AgCu3Ni4O12 [Im-3] | r²SCAN+U | E_f -0.7 eV per atom